First-principles data

* missing O atom near the interface of amorphous Al2O3 with amorphous InGa3Zn2O8, interface 1, depth 1.2 Å into a-Al2O3, CN(Al) = 2, CN(Ga) = 1: r2SCAN (remark: one site in one model; one charge is only metastable; a nearby site is lower; a lower state of another sort isn't counted; includes a wider rearrangement of the stack; not converged with the cell's size; a lower structure may be missing; the same calculation in HSE06 missed its lab check) transition level above valence band of amorphous InGa3Zn2O8 (+2/+1) 2.53 eV, transition level above valence band of amorphous InGa3Zn2O8 (+2/0) 2.17 eV
* N_O-H complex near the a-HfO2/a-InGa3Zn2O8 interface, depth in a-InGa3Zn2O8 = 6.4 Å, relative to interface 1: TASK (remark: one site in one model; a metastable level in HSE06; the passivant doesn't stay bonded at the defect; its depth differs with its charge; the same calculation in HSE06 missed its lab check) transition level above valence band of amorphous InGa3Zn2O8 (+1/0) 0.05 eV